DFT results

| Formula | Space group | Case | Functional | Remark | Result |
|---|---|---|---|---|---|
| gaseous Fe(O2CH)2 | - | name: bis(formato)iron | binary-encounter-Bethe (BEB) theory on Hartree-Fock orbitals with an ωB97M-V threshold | not checked against measurements; Hartree-Fock's electronic state may differ from DFT's | ionization rate constant K$_{iz}$ for Maxwellian electrons at T$_e$ = 2 eV 8.4e-17 m³/s; ionization rate constant K$_{iz}$ for Maxwellian electrons at T$_e$ = 3 eV 9.3e-16 m³/s; ionization rate constant K$_{iz}$ for Maxwellian electrons at T$_e$ = 5 eV 8e-15 m³/s; ionization rate constant K$_{iz}$ for Maxwellian electrons at T$_e$ = 10 eV 5.4e-14 m³/s |
| C substituting for Si at the coincidence interface of Si-terminated NiSi2(111) with Ti-terminated TiN(111) | - | most stable site, one solute atom per 0.88 nm², matched at 7:12 surface cells, rotated by 10.9°, TiN strained by -2.8% and -2.8% | DFT (r2SCAN) | an idealized interface, with no sites tried inside the TiN | nearest Si neighbour distance from the C solute 2.03 Å; nearest Ni neighbour distance from the C solute 2.12 Å; nearest Ti neighbour distance from the C solute 2.12 Å; net atomic charge of the C solute (Bader) -1.72 e; V$_{Voronoi}$ of the C solute 11.1 Å3 |
| cubic beryllium selenide | F$\bar{4}$3m | (111) intrinsic stacking fault | DFT (r2SCAN) | - | fault energy per unit area 38.7 mJ/m²; unrelaxed fault energy 40.7 mJ/m² |
| Si–O bond cleavage in Si(OH)$_3$-OSiF$_3$ (a cluster model of SiO$_2$) by HF$_2$⁻ in aqueous solution | - | 3 further explicit waters, etchant at 1 mol/L, associative path | ωB97M-V/SMD//B3LYP-D4 | this method missed its lab check | ΔG$_{RC}$ relative to isolated reactants (T = 25 °C) 2.8 kJ/mol; ΔG‡(TS1) vs. separated reactants (Si–F formation, 25 °C) 26.8 kJ/mol; free energy ΔG of the reaction intermediate referenced to infinitely separated reactants (adduct, 25 °C) 2.5 kJ/mol; ΔG$_{TS2}$ (Si-O breaking + H transfer, T = 25 °C, relative to the free reactants) 27.5 kJ/mol; relative free energy of the product complex (PC) at 25 °C, with the sum of the isolated reactants set to zero 4.9 kJ/mol |
| gas-phase reaction Mo(EtCp)(CO)2(NO) → Mo(EtCp)(CO)2 + NO | - | - | a collision-limit estimate on r²SCAN-D4//PBE0-D3(BJ) | not checked against measurements; a ground state's spin is unsure | upper limit of log10 k∞ (k∞ in s⁻¹) at 200 °C -21.7; upper limit of log10 k∞ (k∞ in s⁻¹) at 300 °C -14.5; upper limit of log10 k∞ (k∞ in s⁻¹) at 400 °C -9.5 |
| aqueous cleavage of the Si-N bond of SiF3-N(SiH3)2 (a cluster model of silicon nitride) by water (helped by NH4⁺) | - | 3 further explicit waters, etchant at 1 mol/L, an alternative to the lowest path found, associative path | ωB97M-V/C-PCM//B3LYP-D4 | this method missed its lab check; ωB97M-V's Si-N barriers are far below those from measured etch rates | ΔG‡(25 °C, largest rise from reactants or any earlier minimum) 54.2 kJ/mol |
| Cl_O defect in amorphous InGaZnO$_4$ | - | charge -1, as a chloride ion, with two electrons trapped near it, with Cl bonded to Zn at 2.23 Å, Zn at 2.49 Å, Zn at 2.50 Å | DFT (r2SCAN) | a learned potential made the glass; in a larger cell the conduction band may take its electrons | highest defect-mode frequency in the harmonic, fixed-host approximation 268 1/cm; Bader effective charge of that Cl -0.63 e |
| Si(001)-(2×1):H surface (termination intact outside the sites involved) | - | band of the rock of CH3 bonded to Si (mixed with the wag of SiH2 bonded to C and Ge; the higher in wavenumber of 2 such; 2 modes per cell) at the reacting site after the step SiH3CH3(g) → SiH2CH3* + H* (at the two atoms of one dimer (bare Ge and bare Ge)), 2.4 nm² cell | r²SCAN+rVV10 | the product may have lower forms | contribution of the assigned motion to the band 59 % |
| reaction Ni(dmap)2* + H* → Ni(dmap)* + Hdmap* on Ni-terminated δ-Ni2Si(100) (axes b < a < c) | - | Hdmap: 1-dimethylamino-2-propanol, dmap: 1-dimethylamino-2-propoxide | rev-vdW-DF2 | this method missed its lab check; a lower path, on which other bonds change too, may exist; only an estimate, as no saddle converged | ΔE‡ from the separately adsorbed reactants 1.14 eV |
| AlH$_2$I(a) → AlHI(a) + H(a) on RhAl(110)-Al/Rh | - | - | harmonic transition-state theory on rev-vdW-DF2 | this method missed its lab check on barriers; a bond is so stretched that an adsorbate may be little more than its pieces | log₁₀ of the forward rate constant k$_f$ (s⁻¹) at 200 °C 12.9; log₁₀ of the forward rate constant k$_f$ (s⁻¹) at 300 °C 13.0; log₁₀ of the forward rate constant k$_f$ (s⁻¹) at 400 °C 13.0; log10 k$_b$ (s⁻¹ per site, unit coverages) at 300 °C 11.8 |
| the reaction RhCl(PF3)2* → Rh(PF3)2* + Cl* on Rh(211) | - | - | harmonic transition-state theory on rev-vdW-DF2 | this method missed its lab check on barriers; it probably has a faster way to split | log10 k$_b$ (s⁻¹ per site, unit coverages) at 300 °C 6.8; log10 γ at 300 °C, γ = reaction probability per gas-surface collision 0.0 |
| gaseous In(allyl)3⁻ | - | doublet, anion of: tris(allyl)indium | ωB97X-D3(BJ) | - | zero-point energy 5.643 eV |